DFT results

We ran GGA-PBEsol on MgAg2SiS2Se2 (C2) (remark: doubtful) and found that its εs is 9.
When K2S3 (dipotassium trisulfide) (#36) (under uniaxial strain of +0.8% in the [100] direction) is calculated with GGA-PBEsol, the εs is 8.
When Au3S3TeV (#160) is calculated with GGA-PBEsol (remark: doubtful), the εs is 11.
We ran GGA-PBEsol on Fr2KGaCl6 (Fm-3m) and found that its εs is 8.
When Br2ClTl3 (#164) is calculated with GGA-PBEsol, the εs is 19.
When F6Hg2Mg (#162) is calculated with GGA-PBEsol, the εs is 9.
We ran GGA-PBEsol on Li2GeF6 (lithium hexafluorogermanate) (#150) and found that its εs is 7.
When Cs2TiI6 (Fm-3m) is calculated with r²SCAN (remark: doubtful), the εs is 9.
When GeLiNbRu (#216) is calculated with GAM (remark: doubtful), the εs is 40.
We ran GGA-PBEsol on PbSb2Sr2 (#36) (remark: doubtful) and found that its εs is 26.
When B6Sb (#166) (constrained to the B6As lattice) is calculated with GGA-PBEsol, the εs is 9.
When C4H10Cl2N6O4Zn (P21/c) (at 4 GPa) is calculated with GGA-PBEsol, the εs is 6.